Simulation summary

compound	space group	method	remark	formation energy [eV per atom]
trigonal GeTa<sub>2</sub>C<sub>2</sub>Sn	P3m1	SCAN	doubtful: it includes the strain energy of another functional's geometry	0.39